{"formula": "ScNi2Si5", "sg": "Cmmm", "xc": "PBE", "theoretical band-gap energy [eV]": 0.00}
{"formula": "YSc3Al8", "sg": "P-4m2", "xc": "PBE", "theoretical band-gap energy [eV]": 0.00}
{"formula": "mercuric iodide", "sg": "Pmn21", "observed": "HgI2 (tetragonal, P42/nmc): band gap 2.13 eV (298 K)", "xc": "r2SCAN+D4", "theoretical band-gap energy [eV]": 2.06}
{"formula": "BaNi4S4", "sg": "Cmmm", "xc": "r2SCAN", "theoretical band-gap energy [eV]": 0.00}
{"formula": "BaSrZr2O6", "sg": "Cmcm", "xc": "HSE06", "theoretical band-gap energy [eV]": 4.94}
{"formula": "MnCrO4", "sg": "Cmcm", "xc": "HSE06", "theoretical band-gap energy [eV]": 1.23}
{"formula": "MoP5", "sg": "P21/m", "xc": "r2SCAN", "theoretical band-gap energy [eV]": 0.00}
{"formula": "Nb2O2BrF5", "sg": "P1", "xc": "HSE06", "theoretical band-gap energy [eV]": 2.63}
{"formula": "Cs2LaBr5", "sg": "P21/m", "xc": "HSE06", "theoretical band-gap energy [eV]": 5.38}
{"formula": "AgInOCl2", "sg": "Pmmn", "xc": "HSE06", "theoretical band-gap energy [eV]": 1.30}
{"formula": "calcium metaborate", "sg": "C2/c", "xc": "HSE06", "theoretical band-gap energy [eV]": 7.17}
{"formula": "Mn5O4F2", "sg": "P-4m2", "xc": "r2SCAN+U", "theoretical band-gap energy [eV]": 1.30}
{"formula": "Cs2LiCo(CN)6", "sg": "Fm-3m", "case": "NM calculation", "xc": "r2SCAN+rVV10", "theoretical band-gap energy [eV]": 4.83}
{"formula": "CaMg7Te16O40", "sg": "P222", "xc": "HSEsol", "theoretical band-gap energy [eV]": 4.61}
{"formula": "Mn3Zn", "sg": "Pm-3n", "xc": "PBE", "theoretical band-gap energy [eV]": 0.00}
{"formula": "Sr4CoRe2O12", "sg": "R-3m", "xc": "r2SCAN+U", "theoretical band-gap energy [eV]": 1.47}
{"formula": "lithium metatitanate", "sg": "Immm", "xc": "DD-r2SCANH", "theoretical band-gap energy [eV]": 4.32}
{"formula": "MoSCl", "sg": "P-1", "xc": "optB88-vdW", "theoretical band-gap energy [eV]": 0.55}
{"formula": "Mn2F7", "sg": "P21/m", "xc": "r2SCAN+rVV10", "theoretical band-gap energy [eV]": 0.80}
{"formula": "Ga2SbAs", "sg": "I-42d", "observed": "GaAs0.5Sb0.5 (alloy, F-43m): band gap 0.81 eV", "xc": "HSE06", "theoretical band-gap energy [eV]": 1.07}
{"formula": "NaMn2SnS6", "sg": "C2/m", "xc": "r2SCAN", "theoretical band-gap energy [eV]": 0.07}
{"formula": "LiCoGe2O6", "sg": "C2/c", "xc": "r2SCAN+U", "theoretical band-gap energy [eV]": 2.60}
{"formula": "Sr2ScO3Cl", "sg": "P4/nmm", "xc": "HSE06", "theoretical band-gap energy [eV]": 5.55}
{"formula": "K2GeBr6", "sg": "Fm-3m", "xc": "HSE06+D3", "theoretical band-gap energy [eV]": 1.57}
{"formula": "LiYSiSe4", "sg": "Ama2", "xc": "GW (G₀W₀@r2SCAN)", "theoretical band-gap energy [eV]": 3.03}
{"formula": "B2As", "sg": "C2/m", "xc": "r2SCAN", "theoretical band-gap energy [eV]": 1.89}
{"formula": "rock-salt cadmium telluride", "observed": "CdTe (cubic, F-43m): band gap 1.44 eV (direct)", "xc": "HSE06", "theoretical band-gap energy [eV]": 0.00}
{"formula": "Cs4Na2Ir2O9", "sg": "Fmmm", "xc": "r2SCAN", "theoretical band-gap energy [eV]": 0.00}
{"formula": "KMoO2(AsO4)", "sg": "C2/c", "xc": "r2SCAN+rVV10", "theoretical band-gap energy [eV]": 3.31}
{"formula": "TbCuGe", "sg": "P-6m2", "xc": "r2SCAN", "remark": "4f levels left out", "theoretical band-gap energy [eV]": 0.00}
{"formula": "Rb5Lu(O2)4", "sg": "I-4", "xc": "DD-r2SCANH with spin-orbit coupling", "theoretical band-gap energy [eV]": 6.46}
{"formula": "Ba2Sr2As2Te", "sg": "R-3m", "xc": "G0W0 with spin-orbit coupling", "theoretical band-gap energy [eV]": 2.54}